[MACE-MPA-0 (machine-learned potential)] Ru4Co3Au2 [#42] (remark: not the ground state): transverse speed of sound in a polycrystal = 2.719 km/s, elastic Debye temperature = 375.3 K
[GGA-PBEsol] Fe8Si7Ge [R3]: transverse speed of sound in a polycrystal = 4.575 km/s, elastic Debye temperature = 682.8 K
[PET-OMat-S (machine-learned potential)] Ta12IrRh3 [#202]: transverse speed of sound in a polycrystal = 2.392 km/s, elastic Debye temperature = 308.4 K
[r²SCAN] VWIrRh5 [#38]: transverse speed of sound in a polycrystal = 3.336 km/s, elastic Debye temperature = 461.3 K
[PET-OMat-S (machine-learned potential)] Fe3RuCo2Ni2 [#42]: transverse speed of sound in a polycrystal = 2.961 km/s, elastic Debye temperature = 432.6 K
[PET-MAD-S 1.6 (machine-learned potential)] Al4Sb3P [#215]: transverse speed of sound in a polycrystal = 2.840 km/s, elastic Debye temperature = 313.4 K
[Stillinger-Weber (force field)] Zn4Cd6SeSTe8 [#1]: transverse speed of sound in a polycrystal = 2.007 km/s, elastic Debye temperature = 214.9 K
[r²SCAN] LaPtAu3 [#44]: transverse speed of sound in a polycrystal = 0.986 km/s, elastic Debye temperature = 120.9 K
[PET-OMat-S (machine-learned potential)] Ga2Al2TeSe5 [#1]: transverse speed of sound in a polycrystal = 2.101 km/s, elastic Debye temperature = 230.3 K
[MACE-MPA-0 (machine-learned potential)] Cs3K2RbS6 [#44] (remark: doubtful: it relaxed to a cell whose proportions differ from the given one's by over 8%): transverse speed of sound in a polycrystal = 1.425 km/s, elastic Debye temperature = 139.3 K
[GFN1-xTB (tight binding)] Si6Ge5C [#157]: transverse speed of sound in a polycrystal = 3.519 km/s, elastic Debye temperature = 426.7 K
[MEAM (force field)] Mn3Fe9Co2Ni [#8]: transverse speed of sound in a polycrystal = 2.482 km/s, elastic Debye temperature = 366.6 K
[PET-OMat-S (machine-learned potential)] Cr7NiMo8B8 [#8]: transverse speed of sound in a polycrystal = 4.246 km/s, elastic Debye temperature = 635.8 K
[PET-OMAD-S (machine-learned potential)] SnPb2P2Se6 [P3]: transverse speed of sound in a polycrystal = 1.394 km/s, elastic Debye temperature = 155.1 K
[MACE-MPA-0 (machine-learned potential)] V6Pd3Ni2Ag [#12]: transverse speed of sound in a polycrystal = 2.979 km/s, elastic Debye temperature = 415.0 K
[CHGNet 0.3.0 (machine-learned potential)] W2AlInO8 [#15]: transverse speed of sound in a polycrystal = 2.772 km/s, elastic Debye temperature = 408.4 K